Simulation summary

Calculations on magnesium orthotellurate (#148) with HSE06 with independent particles, at long wavelengths yield a long-wavelength birefringence in the independent-particle approximation with HSE06 bands of 0.004 and a n(0) (HSE06, IPA) of 1.73. With HSE06 with independent particles, at long wavelengths, we obtain for Ba2HfTiO6 (P4/mmm) a long-wavelength birefringence in the independent-particle approximation with HSE06 bands of 0.007 and a n(0) (HSE06, IPA) of 2.10.